Q: What does r²SCAN give for crystalline Tc3Zr/a-ZrO2, with 7 O/nm² at the interface (remark: a learned potential made the glass)?
A: The metal work function after separation from the dielectric is 4.472 eV and the unrelaxed work of adhesion is 3.279 J/m^2.

Q: What does r²SCAN give for crystalline MoWC2 on amorphous HfO2 (remark: a learned potential made the glass)?
A: The metal work function after separation from the dielectric is 4.151 eV and the unrelaxed work of adhesion is 1.475 J/m^2.

Task: estimate the r²SCAN result for Tc3Al/a-Al2O3 (remark: a learned potential made the glass).
Answer: metal work function after separation from the dielectric 4.167 eV and unrelaxed work of adhesion 1.965 J/m^2

Q: What does r²SCAN give for crystalline Zr3Ta/a-ZrO2, with 4.5 O/nm² at the interface (remark: a learned potential made the glass)?
A: The metal work function after separation from the dielectric is 3.734 eV and the unrelaxed work of adhesion is 3.653 J/m^2.

Task: estimate the r²SCAN result for Cu3Fe/a-ZrO2 (remark: a learned potential made the glass).
Answer: metal work function after separation from the dielectric 4.257 eV and unrelaxed work of adhesion 1.246 J/m^2

Q: What does r²SCAN give for crystalline TiAlN2/a-HfO2 (remark: a learned potential made the glass)?
A: The metal work function after separation from the dielectric is 2.488 eV and the unrelaxed work of adhesion is 2.197 J/m^2.

Task: estimate the r²SCAN result for largely disordered TlV/a-Al2O3, with 2 O/nm² at the interface (remark: a learned potential made the glass).
Answer: metal work function after separation from the dielectric 4.068 eV and unrelaxed work of adhesion 1.704 J/m^2

Task: estimate the r²SCAN result for crystalline NbTc/a-Al2O3, with 4.5 O/nm² at the interface (remark: a learned potential made the glass).
Answer: metal work function after separation from the dielectric 4.888 eV and unrelaxed work of adhesion 2.883 J/m^2

Q: What does r²SCAN give for crystalline Ir/a-Al2O3, with 4.5 O/nm² at the interface (remark: a learned potential made the glass)?
A: The metal work function after separation from the dielectric is 6.179 eV and the unrelaxed work of adhesion is 1.564 J/m^2.

Q: What does r²SCAN give for Cu/a-Al2O3 (remark: a learned potential made the glass)?
A: The metal work function after separation from the dielectric is 4.297 eV and the unrelaxed work of adhesion is 1.104 J/m^2.

Q: What does r²SCAN give for crystalline Ti3Nb/a-HfO2, with 7 O/nm² at the interface (remark: a learned potential made the glass)?
A: The metal work function after separation from the dielectric is 4.467 eV and the unrelaxed work of adhesion is 3.597 J/m^2.

Task: estimate the r²SCAN result for Ti3Mg/a-Al2O3 (remark: a learned potential made the glass).
Answer: metal work function after separation from the dielectric 3.373 eV and unrelaxed work of adhesion 2.916 J/m^2

Q: What does r²SCAN give for Ta3Pt/a-ZrO2 (remark: a learned potential made the glass)?
A: The metal work function after separation from the dielectric is 4.091 eV and the unrelaxed work of adhesion is 3.898 J/m^2.

Task: estimate the r²SCAN result for CrCu/a-HfO2 (remark: a learned potential made the glass).
Answer: metal work function after separation from the dielectric 4.116 eV and unrelaxed work of adhesion 1.663 J/m^2

Q: What does r²SCAN give for AlPb/a-Al2O3 (remark: a learned potential made the glass)?
A: The metal work function after separation from the dielectric is 3.983 eV and the unrelaxed work of adhesion is 0.763 J/m^2.

Task: estimate the r²SCAN result for AlSn/a-Al2O3 (remark: a learned potential made the glass).
Answer: metal work function after separation from the dielectric 4.218 eV and unrelaxed work of adhesion 1.188 J/m^2